First-principles data

MnH4P2O6 (C2/c), transition: Néel
functional: HSE06 fit to orders
paramagnetic Curie temperature θ_p by energy-mapping analysis with HSE06: -10 K